DFT results

Formula & Space group & Case & Theory & Result \\
\hline
AlPSe$_{4}$ & C2, no. 5 & neutral Al vacancy defect, supercell size: 36 atoms & r²SCAN+D3(BJ) & average outward displacement of the defect's nearest neighbors -0.616 Å; largest displacement magnitude among host-lattice atoms 2.036 Å \\
tin(II) oxide & - & As replacing O in a sheet, x_As = 6.25% & DFT-LDA & workfunction 4.89 eV \\